{"compound": "rhombohedral lanthanum aluminate", "space_group": "R3̄c", "system": "Ru interstitial defect (Ruᵢ)", "method": "r2SCAN with HSE06 band edges", "remark": "a lower state may be missing; such peaks were too low in GaN", "free-to-bound emission peak (radiative hole capture, initial q = 0) [eV]": 2.01}
{"compound": "vanadium nitride", "space_group": "P6̄m2", "system": "Bi atom occupying a N lattice site (Bi(N))", "method": "optB86b-vdW on r2SCAN geometries", "remark": "not checked against measurements", "E_sol(Bi) vs. bulk Bi and N₂ [eV]": 13.96}
{"compound": "tetragonal ZrO₂ (P42/nmc)", "system": "lattice-matched to the polar phase's (011) plane under -3% biaxial strain, in its own preferred orientation by energy", "method": "HSE06 on r2SCAN+rVV10 geometries", "remark": "the same calculation in r2SCAN+rVV10 missed its lab check", "energy relative to the polar orthorhombic Pca2_1 film [meV per formula unit]": -16.0}
{"compound": "elementary step CH₂CNH* + * → CHCNH* + H* on Pt(111)", "method": "harmonic transition-state theory on optB88-vdW//rev-vdW-DF2", "remark": "the same calculation in rev-vdW-DF2 missed its lab check on barriers", "log₁₀ of the forward rate constant kf (s⁻¹) at 200 °C": 6.4, "log₁₀ of the forward rate constant kf (s⁻¹) at 300 °C": 7.7, "log₁₀ of the forward rate constant kf (s⁻¹) at 400 °C": 8.6, "log10 of the site-normalized backward rate constant in s⁻¹ at unit coverages, 300 °C": 6.2, "log10 of the reactive sticking probability at 300 °C": 0.0}
{"compound": "loss of one H atom from adsorbed CH₃CH₂OH to the Ir(111) surface, leaving CH₃CH₂O* and H*, at a CH₂CHCH₂ precoverage of 2.9 per nm²", "system": "supercell area of 1.03 nm²", "method": "RPBE//rev-vdW-DF2", "remark": "the reactant is unbound in this method, so this means little", "transition-state energy relative to the adsorbed reactant [eV]": 1.17}
{"compound": "In-Zn-O in the amorphous phase (In:Zn at. ratio 1:5)", "system": "O atom (neighbours Zn at 2.01 Å (which has 4 O), Zn at 2.01 Å (4 O), In at 2.16 Å (5 O), In at 2.27 Å (6 O)), melt-quench model no. 1, without defects, 1 eV smearing, energy calibration from the experimental ZnO peak position", "method": "r2SCAN with a full core hole", "remark": "such values missed their lab check; a learned potential made the glass", "oxygen K-edge XAS onset (0.25 Mb cross-section threshold) [eV]": 531.69, "absorption-weighted mean photon energy ⟨E⟩ at the O K edge from 528 to 548 eV [eV]": 538.25, "O K-edge NEXAFS peak position (1st of 2) [eV]": 533.8, "energy position of oxygen K-edge XANES peak 2 of 2 [eV]": 536.9}
{"compound": "amorphous In-Ga oxide (In:Ga = 2:1)", "system": "O atom (neighbours Ga at 1.85 Å (which has 4 O), In at 2.14 Å (5 O), In at 2.32 Å (6 O), In at 2.33 Å (6 O)), defect-free, quenched sample 6, 1 eV broadening, energy scale calibrated to ZnO's measured peak", "method": "r2SCAN with a full core hole", "remark": "not checked against measurements; a learned potential made the glass", "O K-edge absorption intensity at the top of peak 1 of 2 (as a cross section) [Mb]": 1.11, "O K-edge XANES peak height (absolute cross section, 2nd of 2 peaks) [Mb]": 0.80}
{"compound": "Ga dangling bond (backed by two As and one O) with added SH near the interface of Al2O3 on cation-terminated In0.5Ga0.5As(001)", "system": "0.4 Å below interface 1 on the In₀.₅Ga₀.₅As side, top Al₂O₃/cation-terminated In₀.₅Ga₀.₅As(001) interface", "method": "HISS", "remark": "one site in one model; the site was built around H, so may be tight; a lower structure may be missing; not checked against measurements", "binding energy (positive if bound) relative to a free SH radical, charge 0 before and after [eV]": 3.06, "binding energy of SH (positive for bound) referenced to the free SH radical, EF at the valence-band maximum of In₀.₅Ga₀.₅As [eV]": 2.06, "binding energy relative to an isolated SH radical (positive if bound), EF at the middle of the In₀.₅Ga₀.₅As gap [eV]": 2.47, "binding energy (positive if bound) relative to a free SH radical, Fermi level at the CBM of In₀.₅Ga₀.₅As [eV]": 2.89}